Computed values

We ran rev-vdW-DF2 on an ordered monolayer of C6H6O (R-OH → RO* + ½ H2, R = phenyl) on unmodified RuAl (110) surface (Γ = 3.99 molecules nm⁻², 2/cell) (remark: r2SCAN+rVV10's magnetism here may be an artefact) and found that its mean number of bonds to the surface is 4 per molecule, its mean bond length from the molecule's O to the surface's Al is 1.90 Å, its mean bond length from the molecule's O to the surface's Ru is 2.26 Å and its mean bond length from the molecule's C to the surface's Ru is 2.51 Å.